According to r²SCAN, Ta2Mo (P4/nmm) has a volume of 17.1 Å³/atom.
According to r²SCAN, Mg2PdGa3 (Pmm2) has a formation energy of -0.34 eV/atom.
According to EV93, NaLaSSe (R3m) has a mean electron effective mass of 0.85 m_e.
At the GAM level, HfRhNiCu (Pmmm) shows a volume of 14.4 Å³/atom.
At the Stillinger-Weber (force field) level, Cd2ZnTe3 (P3m1) (-0.5% equibiaxial strain in (0001)) shows a volume of 31.8 Å³/atom.
At the SCAN level, YCuAs (P-6m2) shows a calculated band gap of 0.00 eV.
At the MS2 level, NaAlS2 (C2/c) shows a hole mass (harmonic mean over directions) of 1.898 m_e.
At the HISS+SOC level, Cs2Li4BrCl5 (I-42m) shows a bulk modulus of 22 GPa.
At the r²SCAN level, CdLiVO4 (Cmcm) (pressurized to 5 GPa) shows a static dielectric constant of 8.8.
At the PET-MAD-S 1.6 (machine-learned potential) level, ScInAl2N4 (P-4m2) (+1.2% biaxial strain in the (100) plane) shows a mean lattice thermal conductivity at 300 K of 67.16 W/(m K), a lattice thermal conductivity across the c axis at 300 K of 85.24 W/(m K), a lattice thermal conductivity along the c axis at 300 K of 31.00 W/(m K) and a mean lattice thermal conductivity at 300 K with a single isotope of each element of 67.43 W/(m K).
At the rev-vdW-DF2 level, α-PtO2 (P-3m1) shows a volume of 11.7 Å³/atom.
At the vdW-DF-C09 level, SrAuZn2Sn (I4mm) shows a density of states within about 0.2 eV of the Fermi level of 0.379 states/eV per atom.